According to hybrid DFT (HSE06), Pb2HgZnS4 (space group R3m) has a ρ_calc of 5.897 g/cm^3, a ⟨d_NN⟩ of 2.592 Å, a unit-cell parameter a of 4.087 Å, a cell length c of 47.22 Å and a Pb-site bond length averaged over the 4 nearest neighbours of 2.864 Å.